Relaxed structures from a DFT study of AlCl2 adsorbed on Rh(111) precovered with 9.9 AlCl per nm²

They can include metastable forms and reference structures, such as a clean host or a free molecule. Learned potentials proposed many of the starting structures, and made any amorphous part.

A slab (Al11Cl12Rh64), relaxed in rev-vdW-DF2 with the first 32 atoms held:
87
Lattice="10.7803 0 0 -5.3901 9.336 0 0 0 27.5" pbc="T T F"
Rh 0 1.556 6
Rh 2.695 1.556 6
Rh 5.39 1.556 6
Rh 8.085 1.556 6
Rh -1.347 3.89 6
Rh 1.347 3.89 6
Rh 4.043 3.89 6
Rh 6.738 3.89 6
Rh -2.695 6.224 6
Rh 0 6.224 6
Rh 2.695 6.224 6
Rh 5.39 6.224 6
Rh -4.043 8.558 6
Rh -1.348 8.558 6
Rh 1.348 8.558 6
Rh 4.043 8.558 6
Rh 1.347 0.778 8.2
Rh 4.043 0.778 8.2
Rh 6.738 0.778 8.2
Rh 9.433 0.778 8.2
Rh 0 3.112 8.2
Rh 2.695 3.112 8.2
Rh 5.39 3.112 8.2
Rh 8.085 3.112 8.2
Rh -1.347 5.446 8.2
Rh 1.347 5.446 8.2
Rh 4.043 5.446 8.2
Rh 6.738 5.446 8.2
Rh -2.695 7.78 8.2
Rh 0 7.78 8.2
Rh 2.695 7.78 8.2
Rh 5.39 7.78 8.2
Rh 6.731 2.346 10.349
Rh 2.687 0 10.389
Rh 5.392 0.011 10.376
Rh 1.344 2.325 10.383
Rh 4.037 2.325 10.412
Rh 9.422 2.341 10.358
Rh -2.692 4.694 10.395
Rh -0.007 4.672 10.364
Rh 2.703 4.658 10.358
Rh 5.388 4.682 10.38
Rh -1.357 6.997 10.385
Rh 1.349 7.009 10.365
Rh 4.047 7.001 10.414
Rh 6.729 6.998 10.388
Rh 2.701 9.318 10.394
Rh 5.377 9.329 10.389
Rh -0.048 1.597 12.542
Rh 8.06 1.585 12.55
Rh 6.739 3.885 12.545
Rh 2.642 6.206 12.523
Rh 5.426 1.561 12.615
Rh -1.355 3.889 12.63
Rh 1.353 3.886 12.562
Rh 4.024 3.884 12.615
Rh 0.029 6.231 12.622
Rh 1.326 8.548 12.596
Rh -4.042 8.57 12.571
Rh -1.331 8.585 12.565
Rh -2.683 6.228 12.717
Rh 2.652 1.536 12.847
Rh 5.351 6.211 12.763
Rh 4.055 8.581 12.834
Al 7.983 0.201 14.53
Al 0.903 0.634 14.472
Al 8.125 3.102 14.498
Al 5.403 4.458 14.529
Al 0.049 4.6 14.493
Al -4.055 7.134 14.51
Al -1.157 7.123 14.524
Al 4.265 0.774 14.552
Al 2.72 3.264 14.555
Al 3.584 6.908 14.575
Cl 2.123 7.956 16.132
Cl 8.756 1.591 16.212
Cl 6.873 3.982 16.216
Cl 4.149 2.364 16.266
Cl 1.415 3.979 16.258
Cl -1.104 5.563 16.283
Cl 4.154 5.586 16.316
Cl -1.038 8.645 16.281
Cl 1.069 0.955 16.794
Cl -3.872 7.017 16.945
Al -4.449 8.653 18.321
Cl 4.357 8.436 18.979
Cl -2.902 8.975 19.694

A slab (Al11Cl12Rh64), relaxed in rev-vdW-DF2 with the first 32 atoms held:
87
Lattice="10.7803 0 0 -5.3901 9.336 0 0 0 27.5" pbc="T T F"
Rh 0 1.556 6
Rh 2.695 1.556 6
Rh 5.39 1.556 6
Rh 8.085 1.556 6
Rh -1.347 3.89 6
Rh 1.347 3.89 6
Rh 4.043 3.89 6
Rh 6.738 3.89 6
Rh -2.695 6.224 6
Rh 0 6.224 6
Rh 2.695 6.224 6
Rh 5.39 6.224 6
Rh -4.043 8.558 6
Rh -1.348 8.558 6
Rh 1.348 8.558 6
Rh 4.043 8.558 6
Rh 1.347 0.778 8.2
Rh 4.043 0.778 8.2
Rh 6.738 0.778 8.2
Rh 9.433 0.778 8.2
Rh 0 3.112 8.2
Rh 2.695 3.112 8.2
Rh 5.39 3.112 8.2
Rh 8.085 3.112 8.2
Rh -1.347 5.446 8.2
Rh 1.347 5.446 8.2
Rh 4.043 5.446 8.2
Rh 6.738 5.446 8.2
Rh -2.695 7.78 8.2
Rh 0 7.78 8.2
Rh 2.695 7.78 8.2
Rh 5.39 7.78 8.2
Rh 9.419 2.337 10.347
Rh 2.693 0.005 10.409
Rh 5.375 0.005 10.395
Rh 1.344 2.326 10.384
Rh 4.036 2.33 10.412
Rh 6.729 2.337 10.353
Rh -0.01 4.672 10.355
Rh 2.701 4.667 10.359
Rh 5.389 4.686 10.385
Rh 8.082 4.669 10.38
Rh -1.352 7.008 10.382
Rh 1.359 7.014 10.368
Rh 4.051 7.004 10.423
Rh 6.736 6.993 10.381
Rh 2.699 9.32 10.392
Rh 5.378 9.33 10.392
Rh -0.052 1.604 12.528
Rh 8.062 1.575 12.541
Rh 1.33 3.903 12.546
Rh 5.404 1.567 12.585
Rh -1.363 3.882 12.645
Rh 4.038 3.912 12.615
Rh 6.733 3.869 12.58
Rh -2.652 6.204 12.57
Rh 0.011 6.236 12.575
Rh 2.657 6.208 12.551
Rh -4.033 8.567 12.567
Rh 1.308 8.554 12.636
Rh -1.352 8.544 12.721
Rh 5.418 6.212 12.803
Rh 4.065 8.586 12.824
Rh 2.644 1.566 12.867
Al 0.883 0.628 14.446
Al 7.946 0.13 14.501
Al 8.106 3.073 14.51
Al 2.662 3.38 14.518
Al -0.024 4.683 14.482
Al 3.763 6.888 14.55
Al -3.731 7.142 14.473
Al 4.226 0.915 14.573
Al 5.451 4.449 14.597
Al -0.014 7.59 14.625
Cl 1.976 7.669 16.111
Cl 4.342 2.724 16.172
Cl 7.165 4.292 16.219
Cl -0.901 5.983 16.157
Cl 8.248 1.436 16.298
Cl 1.465 4.122 16.259
Cl 4.399 5.808 16.399
Cl -0.78 9.062 16.421
Cl 0.712 1.133 16.703
Cl -3.586 7.333 16.913
Al -4.477 8.852 18.255
Cl 4.384 8.344 18.922
Cl 2.374 0.137 19.62

A slab (Al11Cl12Rh64), relaxed in rev-vdW-DF2 with the first 32 atoms held:
87
Lattice="10.7803 0 0 -5.3901 9.336 0 0 0 27.5" pbc="T T F"
Rh 0 1.556 6
Rh 2.695 1.556 6
Rh 5.39 1.556 6
Rh 8.085 1.556 6
Rh -1.347 3.89 6
Rh 1.347 3.89 6
Rh 4.043 3.89 6
Rh 6.738 3.89 6
Rh -2.695 6.224 6
Rh 0 6.224 6
Rh 2.695 6.224 6
Rh 5.39 6.224 6
Rh -4.043 8.558 6
Rh -1.348 8.558 6
Rh 1.348 8.558 6
Rh 4.043 8.558 6
Rh 1.347 0.778 8.2
Rh 4.043 0.778 8.2
Rh 6.738 0.778 8.2
Rh 9.433 0.778 8.2
Rh 0 3.112 8.2
Rh 2.695 3.112 8.2
Rh 5.39 3.112 8.2
Rh 8.085 3.112 8.2
Rh -1.347 5.446 8.2
Rh 1.347 5.446 8.2
Rh 4.043 5.446 8.2
Rh 6.738 5.446 8.2
Rh -2.695 7.78 8.2
Rh 0 7.78 8.2
Rh 2.695 7.78 8.2
Rh 5.39 7.78 8.2
Rh 9.424 2.345 10.349
Rh 1.349 2.327 10.386
Rh 4.039 2.317 10.405
Rh 6.724 2.333 10.374
Rh -0.001 4.668 10.361
Rh 2.702 4.682 10.379
Rh 5.379 4.692 10.381
Rh 8.072 4.661 10.361
Rh -1.34 7.014 10.355
Rh 1.36 7.015 10.394
Rh 4.037 7.015 10.424
Rh 6.735 6.99 10.361
Rh -2.69 9.333 10.392
Rh -0.004 9.334 10.429
Rh 2.697 9.332 10.401
Rh 5.384 9.334 10.366
Rh -0.046 1.583 12.514
Rh -2.663 6.207 12.487
Rh -4.045 8.554 12.527
Rh 5.388 1.56 12.626
Rh 8.073 1.613 12.551
Rh -1.359 3.883 12.633
Rh 1.349 3.883 12.587
Rh 4.011 3.881 12.572
Rh 6.715 3.887 12.592
Rh -0.011 6.223 12.555
Rh 2.665 6.228 12.625
Rh 1.338 8.567 12.737
Rh 2.647 1.506 12.818
Rh 5.403 6.276 12.789
Rh -1.37 8.508 12.765
Rh 4.053 8.633 12.772
Al 0.875 0.615 14.488
Al 2.675 3.261 14.493
Al 5.327 4.527 14.461
Al 0.05 4.6 14.453
Al -3.623 7.056 14.482
Al 7.929 0.322 14.565
Al 4.199 0.799 14.613
Al 8.029 3.478 14.553
Al 3.85 7.005 14.599
Al 0.152 7.517 14.583
Cl -2.939 5.404 16.08
Cl 7.481 2.022 16.216
Cl 0.144 2.304 16.204
Cl 0.548 5.77 16.3
Cl -4.037 8.51 16.25
Cl 3.581 2.324 16.369
Cl 4.456 5.422 16.372
Cl 3.131 8.321 16.383
Cl -0.444 8.814 16.401
Al 0.097 2.506 18.648
Cl -1.643 3.682 18.873
Cl 1.896 3.535 19.053
Cl -0.033 0.477 19.204

A slab (Al11Cl12Rh64), relaxed in rev-vdW-DF2 with the first 32 atoms held:
87
Lattice="10.7803 0 0 -5.3901 9.336 0 0 0 27.5" pbc="T T F"
Rh 0 1.556 6
Rh 2.695 1.556 6
Rh 5.39 1.556 6
Rh 8.085 1.556 6
Rh -1.347 3.89 6
Rh 1.347 3.89 6
Rh 4.043 3.89 6
Rh 6.738 3.89 6
Rh -2.695 6.224 6
Rh 0 6.224 6
Rh 2.695 6.224 6
Rh 5.39 6.224 6
Rh -4.043 8.558 6
Rh -1.348 8.558 6
Rh 1.348 8.558 6
Rh 4.043 8.558 6
Rh 1.347 0.778 8.2
Rh 4.043 0.778 8.2
Rh 6.738 0.778 8.2
Rh 9.433 0.778 8.2
Rh 0 3.112 8.2
Rh 2.695 3.112 8.2
Rh 5.39 3.112 8.2
Rh 8.085 3.112 8.2
Rh -1.347 5.446 8.2
Rh 1.347 5.446 8.2
Rh 4.043 5.446 8.2
Rh 6.738 5.446 8.2
Rh -2.695 7.78 8.2
Rh 0 7.78 8.2
Rh 2.695 7.78 8.2
Rh 5.39 7.78 8.2
Rh -0.001 0.006 10.387
Rh 2.696 0.004 10.365
Rh 8.084 0.005 10.378
Rh 1.331 2.348 10.389
Rh 4.045 2.337 10.352
Rh 6.744 2.33 10.37
Rh 9.429 2.336 10.397
Rh -2.679 4.657 10.38
Rh 0.01 4.665 10.401
Rh 2.685 4.667 10.398
Rh 5.389 4.677 10.376
Rh -1.343 6.99 10.375
Rh 1.343 6.992 10.399
Rh 4.027 7.005 10.388
Rh 6.73 7.01 10.384
Rh 0.018 9.323 10.37
Rh 5.356 1.556 12.539
Rh 0.004 1.553 12.613
Rh 2.706 1.566 12.581
Rh -1.36 3.908 12.628
Rh 4.059 3.881 12.555
Rh 6.72 3.914 12.585
Rh -2.741 6.221 12.557
Rh 2.699 6.213 12.616
Rh -4.041 8.583 12.609
Rh -1.365 8.574 12.56
Rh 1.33 8.565 12.625
Rh 4.045 8.562 12.612
Rh 8.041 1.579 12.717
Rh -0.049 6.241 12.735
Rh 5.364 6.25 12.683
Rh 1.399 3.868 12.806
Al 4.058 0.719 14.487
Al 6.4 2.486 14.527
Al 6.668 5.346 14.538
Al -1.716 7.202 14.523
Al 5.336 7.931 14.542
Al 2.74 9.299 14.506
Al 1.456 1.883 14.633
Al 9.286 2.459 14.568
Al -0.041 4.679 14.57
Al 1.216 7.136 14.577
Al 3.238 4.715 14.66
Cl 2.454 0.082 15.991
Cl 5.145 4.701 16.106
Cl -0.222 1.593 16.198
Cl 5.19 1.592 16.226
Cl 2.501 3.169 16.229
Cl 7.847 3.167 16.216
Cl -2.9 6.263 16.21
Cl 2.508 6.285 16.19
Cl -0.248 7.839 16.209
Cl 7.87 0.026 16.639
Cl -0.22 4.709 16.716
Cl 5.244 7.832 16.679
